Within DFT (r2SCAN), CrMoO4 in Cmmm is found to have an energy of formation of -2.2 eV/atom.